Computed values

compound & space group & case & functional & remark & result & experiment \\
\hline
beta′-AgZn & - & - & GGA-PBEsol & - & DOS near EF (about ±0.2 eV) 0.241 states/eV per atom; Fermi velocity averaged over the Fermi surface 14.14 10⁵ m/s & - \\
ordered Sn0.125Si0.375Ge0.5 & R3m & -3.6% equibiaxial strain in (10-10) & r²SCAN+rVV10 & - & DOS near EF (about ±0.2 eV) 0.066 states/eV per atom; strain energy per atom 33.67 meV per atom; direction-averaged in-plane stress σip (positive for tension) -6.657 GPa & - \\
TaNb2P3 & I4/mmm & at 12 GPa & GGA-PBE & - & DOS near EF (about ±0.2 eV) 0.682 states/eV per atom & - \\
ZrVSiGe & Pmm2 & +2.4% equibiaxial strain in (001) & GGA-PBEsol & - & DOS near EF (about ±0.2 eV) 0.848 states/eV per atom; strain energy per atom 12.36 meV per atom; direction-averaged in-plane stress σip (positive for tension) 5.162 GPa & - \\
InTaSe4 & P-6m2 & at 2 GPa & DFT-LDA & - & DOS near EF (about ±0.2 eV) 0.803 states/eV per atom & - \\
CaPd2Ge2 & I4/mmm & at 8 GPa & WC & - & DOS near EF (about ±0.2 eV) 0.526 states/eV per atom & - \\
PbAl2SnO6 & Fm-3m & fixed PbTi2SnO6 cell & GGA-PBE & - & DOS near EF (about ±0.2 eV) 0.739 states/eV per atom & - \\
Zr2Ag & I4/mmm & - & LDA (VWN) & - & DOS near EF (about ±0.2 eV) 0.639 states/eV per atom; Fermi velocity averaged over the Fermi surface 4.065 10⁵ m/s & - \\
TaW6Mo & R-3m & - & r²SCAN & - & DOS near EF (about ±0.2 eV) 0.348 states/eV per atom & - \\
Fe2Co4InSb & R-3m & [11-20], [1-100] shear strain component = +2.25% & GGA-PBE & doubtful & DOS near EF (about ±0.2 eV) 0.693 states/eV per atom; DOS spin polarization near EF -49.36 % & - \\
PdInSi & I4mm & - & r²SCAN & - & DOS near EF (about ±0.2 eV) 0.399 states/eV per atom & - \\
A15 Mo3Pt & Pm-3n & - & PBEsol+SOC & - & DOS near EF (about ±0.2 eV) 0.960 states/eV per atom & - \\
TiGeSi & F222 & +1% equibiaxial strain in (001) & GGA-PBE & - & DOS near EF (about ±0.2 eV) 0.354 states/eV per atom; strain energy per atom 2.182 meV per atom; direction-averaged in-plane stress σip (positive for tension) 2.440 GPa & - \\
TaZr2P3 & I4/mmm & - & GGA-PBEsol & - & DOS near EF (about ±0.2 eV) 0.519 states/eV per atom; modulus of rigidity (Hill average) 85.52 GPa; Hill Young's modulus EH 218.1 GPa; C11 272.6 GPa; C12 172.8 GPa; C13 39.04 GPa & - \\
VTa2NbN4 & P3m1 & fixed ZrTa2NbN4 cell & rev-vdW-DF2 & - & DOS near EF (about ±0.2 eV) 0.404 states/eV per atom; maximum local spin moment 0.088 μB & - \\
ordered Nb1.5Ta1.5Al & Pmm2 & fixed Nb3Mo3Al2 cell & r²SCAN & - & DOS near EF (about ±0.2 eV) 1.285 states/eV per atom & - \\
ordered Ga0.5Al0.5 & C2/m & +3% equibiaxial strain in (001) & DFT-LDA & doubtful: the k-mesh, or the interpolation on it, may be too coarse & DOS near EF (about ±0.2 eV) 0.374 states/eV per atom & - \\
orthorhombic palladium monosilicide & - & - & r²SCAN & - & DOS near EF (about ±0.2 eV) 0.267 states/eV per atom & - \\
Li2IrZn & F-43m & - & GGA-PBEsol & - & DOS near EF (about ±0.2 eV) 0.307 states/eV per atom; Fermi velocity averaged over the Fermi surface 6.061 10⁵ m/s; modulus of rigidity (Hill average) 35.11 GPa; Hill Young's modulus EH 93.79 GPa; C11 110.3 GPa; C12 87.47 GPa & - \\
CoFe & Cmmm & +4.5% uniaxial deformation along [100] & WC & - & DOS near EF (about ±0.2 eV) 0.940 states/eV per atom; Fermi velocity averaged over the Fermi surface 3.589 10⁵ m/s; DOS spin polarization near EF -61.46 %; maximum local spin moment 2.595 μB & unstrained CoFe (Pm-3m): ordered moment = 2.9 μB (for Fe) \\
IrCu2Al3 & Fmm2 & - & GGA-PBE & - & DOS near EF (about ±0.2 eV) 0.329 states/eV per atom & - \\
HfN & F-43m & - & GGA-PBEsol & - & DOS near EF (about ±0.2 eV) 0.320 states/eV per atom; Fermi velocity averaged over the Fermi surface 7.443 10⁵ m/s & - \\
fcc platinum & - & - & PW91 & - & DOS near EF (about ±0.2 eV) 1.901 states/eV per atom; Fermi velocity averaged over the Fermi surface 3.984 10⁵ m/s & - \\
VTi3Si4 & Pm & - & WC & - & DOS near EF (about ±0.2 eV) 0.548 states/eV per atom & - \\